DFT results

rev-vdW-DF2//r2SCAN+rVV10 predicts that the reaction RuO4 → RuO3* + O* at a full inhibitor layer of (dimethylamino)dimethyl(octyl)silane (bound by SiMe2(nOct)(NMe2) → SiC12H28N* + ½ H2; 1.1 per nm²) on TiN (100), bare (1.78 nm² periodic slab model) (remark: not checked against measurements; from a constrained structure, not a true saddle; other bonds change too) has a saddle-point energy relative to the isolated reactants of -7.32 eV and an ETS(inhibited) − ETS(uninhibited), each at its best site of -1.71 eV. rev-vdW-DF2//r2SCAN+rVV10 gives the reaction [C6H6N]* + Ru(EtCp)2 → EtCp* + [C6H6N]Ru(EtCp) (Ru(EtCp)2 = bis(ethylcyclopentadienyl)ruthenium) at a full inhibitor layer of aniline (bound by aniline → C6H6N* + ½ H2; 3.5 per nm²), less one molecule per cell, on (2×1) oxygen-covered W(110) surface (½ ML in threefold sites) (1.70 nm² periodic slab model) (remark: not checked against measurements; a lower path may exist; an inhibitor lifts off the surface, over an unknown barrier; from a constrained structure, not a true saddle) a saddle-point energy relative to the isolated reactants of 2.63 eV and a surface reaction barrier starting from the adsorbed state of 3.62 eV. optB88-vdW//r2SCAN+rVV10 predicts that the reaction Hf(NO3)4 → Hf(NO3)3* + NO3* at a full inhibitor layer of aniline (bound by aniline + OH* → C6H6N* + H2O; 4.2 per nm²) on amorphous HfO2 surface bearing 6.7 OH groups per nm² (1.19 nm² periodic slab model) (remark: not checked against measurements; a higher saddle may lie on the way; from a constrained structure, not a true saddle; one patch of a glass that a learned potential made) has a saddle-point energy relative to the isolated reactants of 1.85 eV and an ETS(inhibited) − ETS(uninhibited), each at its best site of 3.96 eV. optB88-vdW//r2SCAN+rVV10 predicts that the reaction O-[C3H9Si]* + CoCp(CO)2 → O-Co(CO)2* + [C3H9Si]C5H5 (CoCp(CO)2 = dicarbonyl(cyclopentadienyl)cobalt) at a full inhibitor layer of (dimethylamino)trimethylsilane (bound by SiMe3(NMe2) + H* → SiC3H9* + C2H7N; 2.8 per nm²), less one molecule per cell, on amorphous SiO2 surface bearing 4.1 OH groups per nm² (1.45 nm² periodic slab model) (remark: not checked against measurements; from a constrained structure, not a true saddle; one patch of a glass that a learned potential made; the slab has a lower form) has a saddle-point energy relative to the isolated reactants of 3.35 eV and a surface reaction barrier starting from the adsorbed state of 4.19 eV. ωB97M-V//r2SCAN+rVV10 predicts that the reaction HfCl4 → HfCl3* + Cl* at a full inhibitor layer of butanethiol (bound by BuSH + OH* → C4H9S* + H2O; 5.8 per nm²) on OH-terminated hexagonal La2O3(0001) at a coverage of 10.0 OH nm⁻² (1.20 nm² periodic slab model) (remark: not checked against measurements; an unconfirmed saddle; the inhibitors move aside, over an unknown barrier; the slab has a lower form; the surface has many forms, and lower ones may exist) has a saddle-point energy relative to the isolated reactants of 1.52 eV, a surface reaction barrier starting from the adsorbed state of 1.91 eV and an ETS(inhibited) − ETS(uninhibited), each at its best site of 4.79 eV. optB88-vdW//r2SCAN+rVV10 predicts that the reaction Ru(EtCp)2 → C14H17Ru* + H* (by C-H scission; Ru(EtCp)2 = bis(ethylcyclopentadienyl)ruthenium) at a full inhibitor layer of butyl(dimethylamino)dimethylsilane (bound by SiMe2(nBu)(NMe2) → SiC8H20N* + ½ H2; 1.9 per nm²), less one molecule per cell, on bare ruthenium(0001) (1.57 nm² periodic slab model) (remark: not checked against measurements; an unconfirmed saddle; the inhibitors move aside, over an unknown barrier) has a saddle-point energy relative to the isolated reactants of -0.09 eV, a surface reaction barrier starting from the adsorbed state of 0.92 eV and an ETS(inhibited) − ETS(uninhibited), each at its best site of 1.58 eV. optB88-vdW//r2SCAN+rVV10 predicts that the reaction C6H5S* + H2 → PhSH + H* at a full inhibitor layer of benzenethiol (bound by PhSH → C6H5S* + ½ H2; 5.4 per nm²) on bare copper(111) (1.48 nm² periodic slab model) (remark: r2SCAN+rVV10 missed its lab check on layers' densities and losses; a higher saddle may lie on the way) has a saddle-point energy relative to the isolated reactants of 1.05 eV and a largest barrier from any local minimum along the path of 0.67 eV. r2SCAN+rVV10 gives the reaction Si(OH)(OtBu)3 → Si(OtBu)3* + OH* (Si(OH)(OtBu)3 = tris(tert-butoxy)(hydroxy)silane) at a full inhibitor layer of aniline (bound by aniline → C6H6N* + ½ H2; 2.6 per nm²) on bare molybdenum(110) (1.54 nm² periodic slab model) (remark: not checked against measurements; an unconfirmed saddle; the inhibitors move aside, over an unknown barrier) a saddle-point energy relative to the isolated reactants of 2.33 eV, a surface reaction barrier starting from the adsorbed state of 3.33 eV and an ETS(inhibited) − ETS(uninhibited), each at its best site of 4.23 eV. rev-vdW-DF2//r2SCAN+rVV10 gives the reaction MoOCl4 → MoOCl3* + Cl* (opening one of the surface's Si-Ge bonds) on Si0.5Ge0.5(100) whose mixed Si-Ge dimers bear OH on Si and H on Ge, on alternating sides of the row (1.22 nm² periodic slab model) (remark: r2SCAN+rVV10 missed its lab check on barriers; a lower path may exist; one random arrangement of the alloy; the saddle covers only part of the step; the saddle may be that of another motion) a saddle-point energy relative to the isolated reactants of -0.20 eV. r2SCAN+rVV10 gives the reaction O-H* + MoCl5 → O-MoCl4* + HCl at a full inhibitor layer of pinacolborane (bound by HBpin + H* → BC6H12O2* + H2; 2.7 per nm²), less one molecule per cell, on amorphous Al2O3 surface bearing 7.2 OH groups per nm² (1.11 nm² periodic slab model) (remark: not checked against measurements; one patch of a glass that a learned potential made; the slab has a lower form) a saddle-point energy relative to the isolated reactants of -0.29 eV, a surface reaction barrier starting from the adsorbed state of 1.11 eV, an ETS(inhibited) − ETS(uninhibited), each at its best site of 1.02 eV, a reaction energy from the separated reactants to the adsorbed products of -1.13 eV and a ΔEr for non-interacting reactants going to non-interacting products of -1.35 eV. optB88-vdW//r2SCAN+rVV10 predicts that the reaction Ru(dmpd)* + H2 → RuH(dmpd)* + H* (with that H on an atom that held the fragment) on hydroxylated monoclinic ZrO2(-111), with 4.5 bridging OH per nm², carrying the product of O-H* + Ru(dmpd)2 → O-Ru(dmpd)* + Hdmpd (1.33 nm² cell) (remark: not checked against measurements; the precursor's own reaction is doubtful) has a saddle-point energy relative to the isolated reactants of 0.49 eV and a reaction energy from the separated reactants to the adsorbed products of -0.19 eV. HSE06-D3(BJ)//r2SCAN+rVV10 predicts that the reaction O-[C3H9Si]* + MoCl5 → O-MoCl4* + [C3H9Si]Cl at a full inhibitor layer of (dimethylamino)trimethylsilane (bound by SiMe3(NMe2) + H* → SiC3H9* + C2H7N; 3.4 per nm²), less one molecule per cell, on Si(100)-(2×1):OH,H (one pair per dimer, OH confined to one side of the dimer row) (1.18 nm² periodic slab model) (remark: not checked against measurements; an unconfirmed saddle; its electronic state is in doubt) has a saddle-point energy relative to the isolated reactants of 1.05 eV. rev-vdW-DF2//r2SCAN+rVV10 predicts that the reaction MoCl5 → MoCl4* + Cl* at a full inhibitor layer of bis(dimethylamino)dimethylsilane (bound by SiMe2(NMe2)2 + H* → SiC4H12N* + C2H7N; 2.0 per nm²) on amorphous MoO3 with 4.1 OH per nm² (a model of molybdenum's native oxide) (1.46 nm² cell) (remark: not checked against measurements; an unconfirmed saddle; one patch of a glass that a learned potential made) has a saddle-point energy relative to the isolated reactants of -0.63 eV and an ETS(inhibited) − ETS(uninhibited), each at its best site of 0.12 eV. HSE06-D3(BJ)//r2SCAN+rVV10 predicts that the reaction HfCl4 → HfCl3* + Cl* at a full inhibitor layer of 3-hexyne (bound by hexyne + H* → C6H11*; 2.8 per nm²) on native oxide of Co metal (wurtzite CoO(0001) model, 5.7 bridging OH groups per nm²) (1.40 nm² periodic slab model) (remark: not checked against measurements; the top may be a constrained point on the way into the layer; the top of the way in, as none of the reaction's own was located) has a saddle-point energy relative to the isolated reactants of 0.20 eV and an ETS(inhibited) − ETS(uninhibited), each at its best site of 3.16 eV. r2SCAN+rVV10 gives the reaction HfCl4 → HfCl3* + Cl* at a full inhibitor layer of (dimethylamino)trimethylsilane (bound by SiMe3(NMe2) → SiC5H14N* + ½ H2; 2.0 per nm²), less one molecule per cell, on bare rhodium(111) (0.99 nm² periodic slab model) (remark: not checked against measurements; r2SCAN+rVV10's magnetism here may be an artefact) a saddle-point energy relative to the isolated reactants of -2.20 eV, a surface reaction barrier starting from the adsorbed state of 0.27 eV, an ETS(inhibited) − ETS(uninhibited), each at its best site of 0.27 eV and a reaction energy from the separated reactants to the adsorbed products of -2.78 eV.